LDA predicts that Sr2IrRuFe2Si4 in C222 has a magnetic moment per atom of 0.10 Bohr magnetons per atom.
mBEEF gives LuHfZr₂N in P4/mmm, #123 an E_f of -0.67 eV atom⁻¹.